{"compound": "Mn2SnS4 (manganese tin sulfide)", "space_group": "Cmmm", "method": "r²SCAN", "density [g/cm³]": 4.21, "energy above competing phases [meV/atom]": 19, "cohesive energy [eV/atom]": 3.91, "experiment": "Mn2SnS4 (tetragonal): density 4.15 g/cm³ (calculated from X-ray cell)"}
{"compound": "I2 Te1 Th2", "space_group": "R-3m", "method": "r2SCAN+rVV10", "density [g/cm³]": 8.29, "energy above competing phases [meV/atom]": 61, "cohesive energy [eV/atom]": 4.84, "states at Fermi level [per eV per atom]": 0.67}
{"compound": "Mn2NiGa martensite", "space_group": "I-4m2", "method": "r²SCAN", "density [g/cm³]": 7.72, "energy above competing phases [meV/atom]": 20, "cohesive energy [eV/atom]": 3.75, "states at Fermi level [per eV per atom]": 0.64}
{"compound": "LiAlS2 (lithium aluminum sulfide)", "space_group": "P41212", "method": "r²SCAN", "density [g/cm³]": 1.98, "energy above competing phases [meV/atom]": 31, "cohesive energy [eV/atom]": 4.21}
{"compound": "RbAu", "space_group": "Cmcm", "method": "GGA-PBE", "density [g/cm³]": 6.19, "energy above competing phases [meV/atom]": -39, "cohesive energy [eV/atom]": 2.21, "experiment": "RbAu (CsCl type, Pm-3m): density 6.78 g/cm³"}
{"compound": "Y8Rh3Si8 (yttrium rhodium silicide)", "space_group": "Pm", "method": "r²SCAN", "density [g/cm³]": 5.27, "energy above competing phases [meV/atom]": 61, "cohesive energy [eV/atom]": 5.51, "states at Fermi level [per eV per atom]": 0.47}
{"compound": "RbBaAgC4 (rubidium barium silver carbide)", "space_group": "I4mm", "method": "r²SCAN", "density [g/cm³]": 3.53, "energy above competing phases [meV/atom]": 348, "cohesive energy [eV/atom]": 4.95}
{"compound": "BaBe3O4 (barium beryllium oxide)", "space_group": "P6322", "method": "r²SCAN", "density [g/cm³]": 4.39, "cohesive energy [eV/atom]": 6.04}
{"compound": "CsCuMnF6", "space_group": "C2/c", "method": "r²SCAN", "density [g/cm³]": 4.33, "energy above competing phases [meV/atom]": -2, "cohesive energy [eV/atom]": 4.08}
{"compound": "intermetallic Lu2ThPd2", "space_group": "R-3", "method": "r²SCAN", "density [g/cm³]": 11.08, "energy above competing phases [meV/atom]": 93, "cohesive energy [eV/atom]": 5.23, "states at Fermi level [per eV per atom]": 0.89}
{"compound": "B2 YbMg", "method": "r²SCAN", "density [g/cm³]": 5.71, "cohesive energy [eV/atom]": 1.97, "states at Fermi level [per eV per atom]": 1.17}
{"compound": "Co3 H1 O10 P2", "space_group": "P1", "method": "r2SCAN+U", "density [g/cm³]": 4.02, "energy above competing phases [meV/atom]": 48}
{"compound": "ordered Na2.5Li0.5Bi", "space_group": "P4/nmm", "method": "r2SCAN+rVV10", "density [g/cm³]": 4.39, "energy above competing phases [meV/atom]": 13, "cohesive energy [eV/atom]": 2.06}
{"compound": "intermetallic LiScCuGa", "space_group": "F-43m", "method": "r²SCAN", "density [g/cm³]": 5.27, "energy above competing phases [meV/atom]": -20}
{"compound": "Cl4 Cs2 F2 W1", "space_group": "I4/mmm", "method": "r2SCAN+rVV10", "density [g/cm³]": 4.11, "energy above competing phases [meV/atom]": 75, "cohesive energy [eV/atom]": 3.99}
{"compound": "K2Co2O5 (potassium cobalt oxide)", "space_group": "Cmce", "method": "r2SCAN+U", "density [g/cm³]": 2.73, "energy above competing phases [meV/atom]": 142}